Simulation summary

crystal  symmetry  system  theory  result
Bi2MnSe4  C2/m  -  r2SCAN+rVV10  density ρ 7.09 g/cm3; decomposition energy (negative if stable) 1 meV/atom; cohesive energy per atom 3.34 eV per atom
PuGe3  Pm-3m  -  r²SCAN  bulk modulus B0 81 GPa
Ga4GeAs2Se  I-42m  -  AMSET without the carriers' screening of phonons (r2SCAN's bands fitted to HSE06's, with spin-orbit coupling)  μp at 600 K from AMSET 71 cm²/(V s); (S²σ)_max for hole doping (AMSET, T = 600 K) 41.1 μW/(cm K²); AMSET-predicted Seebeck coefficient α at nh = 10¹⁹ cm⁻³ and T = 600 K 393 μV/K; ZT_max (p-type, T = 600 K, κph assumed) 1.04; hole drift mobility along the second-best axis at T = 600 K from AMSET 69 cm²/(V s); Fröhlich scattering rate for holes in the pristine material at 600 K 41.9 per ps
TlBr2  Pnna  -  strained cells' stresses (r2SCAN+rVV10)  longitudinal elastic constant supplied to AMSET 24 GPa
Pb2P2Se6  P21/c  -  r2SCAN+rVV10  κL along a at room temperature (BTE, r2SCAN) 0.38 W/mK; κ_lat,b (300 K, BTE, r2SCAN) 0.35 W/mK; c-axis lattice thermal conductivity at room temperature from the Boltzmann transport equation with r2SCAN 0.41 W/mK; phonon mean free path at which the normalized cumulative κL reaches 0.5 (BTE with r2SCAN, T = 300 K) 13.6 nm; average lattice thermal conductivity κL at room temperature without isotope scattering (Boltzmann transport equation, r2SCAN) 0.37 W/mK; proportion of heat-carrying phonon scattering due to four-phonon interactions in an r2SCAN BTE calculation at room temperature 28.5 %
ZrCu3Si2  C2/m  -  r2SCAN+rVV10  net spin moment 0.00 Bohr magnetons per atom
LuCuS2  P3m1  -  HSE06+D3  calculated smallest direct band-gap energy Eg,dir 3.24 eV; density ρ 6.63 g/cm3; decomposition energy (negative if stable) -8 meV/atom
Ba3ZnO4  R-3c  temperature: 900, bands: hse06, carriers: holes, doping: 19  r2SCAN's bands fitted to HSE06's (with spin-orbit coupling)  HSE06 band gap of the underlying bands, including spin–orbit coupling 3.45 eV
NaGd4S5  Immm  -  r²SCAN  net spin moment 0.00 Bohr magnetons per atom
Ba2IrZn  R3m  -  the Boltzmann equation for a metal (on r2SCAN's electron-phonon coupling, with PBEsol's spin-orbit correction)  electron MFP at room temperature (r²SCAN, incl. SOC correction if any) 4.4 nm; r2SCAN electron-phonon resistivity at room temperature, SOC-corrected where applicable 57.46 uOhm cm; electrical resistivity of a square nanowire 8 nm wide at room temperature (r2SCAN, with any SOC correction) 69.4 uOhm cm; Drude transport lifetime τtr at room temperature 10.4 fs; r2SCAN electrical resistivity anisotropy ratio (max/min, including any SOC correction) 1.03; ρph(300 K) along the best-conducting direction (r2SCAN, SOC-corrected where applicable) 56.47 uOhm cm
cristobalite-type BAsO4  -  -  AMSET without the carriers' screening of phonons (r2SCAN's bands fitted to HSE06's, with spin-orbit coupling)  relative contribution of polar optical phonons to electron scattering in the pure crystal at 900 K 94 %; ratio of the maximum n-type power factor along the best axis to the worst-axis power factor at the same carrier concentration (AMSET, 900 K) 1.1; (S²σ)_max along the best-performing axis (n-type, T = 900 K, AMSET) 2.4 μW/(cm K²); electrical conductivity at an electron concentration of 10¹⁹ cm⁻³ and 900 K (AMSET) 9 S/cm; μe (n = 10¹⁹ cm⁻³, 900 K, AMSET) 6 cm²/(V s)
V2P3O10  P21/m  -  r2SCAN+U  bulk modulus B0 123 GPa
RaV13O18  P1  -  r2SCAN+U  maximum on-site magnetic moment 1.89 μ_B; μ0M 0.00 T; E(lowest non-FM order) − E(FM) -122 meV per magnetic atom
In3AsSe3  Cm  -  AMSET without the carriers' screening of phonons (r2SCAN's bands fitted to HSE06's, with spin-orbit coupling)  relative contribution of polar optical phonons to electron scattering in the pure crystal at 600 K 97 %; ratio of the maximum n-type power factor along the best axis to the worst-axis power factor at the same carrier concentration (AMSET, 600 K) 1.6; (S²σ)_max along the best-performing axis (n-type, T = 600 K, AMSET) 4.3 μW/(cm K²); electrical conductivity at an electron concentration of 10¹⁹ cm⁻³ and 600 K (AMSET) 172 S/cm; μe (n = 10¹⁹ cm⁻³, 600 K, AMSET) 107 cm²/(V s)
MgAl2Si2  P-3m1  -  r²SCAN  mean atomic volume 19.1 Å^3/atom
LaPdSn3  I4mm  spin-orbit: if heavy  derived from Eliashberg theory (on r2SCAN's linear response, with PBEsol's spin-orbit correction)  clean-limit depairing current density 0.00 MA/cm²
Ru3PdGa4  Pmmm  -  r2SCAN+rVV10  mean atomic volume 13.5 Å^3/atom
Rb2Se5  P212121  -  r2SCAN+rVV10  maximum M2 (longitudinal acoustic mode) 920.95 10⁻¹⁵ s³/kg; maximum Brillouin figure of merit n⁷p²/(ρv) 5761 10⁻⁹ m² s/kg; dn_avg/dP 142.93 10⁻³ per GPa; maximum stress-optic coefficient 163.6 per TPa
Bi2In3S7  Cmc21  -  r2SCAN+rVV10  shear modulus 16 GPa; E 44 GPa
cubic KOsO3  -  -  r²SCAN  bulk modulus B0 213 GPa
Li5Ni3N3  P-62m  -  r²SCAN  electrical resistivity of a square nanowire 8 nm wide at room temperature (r2SCAN, with any SOC correction) 1.8 uOhm cm; electron transport relaxation time τtr at room temperature (Drude model, r2SCAN, incl. any SOC correction) 67.5 fs; phonon-limited resistivity at 77 K from the Ziman formula (r2SCAN, including any spin-orbit correction) 0.25 uOhm cm; ωp (r2SCAN + SOC correction, if any) 5.11 eV; relative temperature coefficient of the electron-phonon resistivity, d(ln ρ)/dT, at room temperature 0.449 % per K; r2SCAN electrical resistivity anisotropy ratio (max/min, including any SOC correction) 54.32
Ir3Sn7  Im-3m  -  PBEsol  density ρ 11.32 g/cm3; decomposition energy (negative if stable) -16 meV/atom; electronic DOS g(EF) 0.13 per eV per atom
MnRhSb6  C2/m  -  r²SCAN  bulk modulus B0 63 GPa
β-AgVO3  Cm  -  HSE06  net spin moment 0.00 Bohr magnetons per atom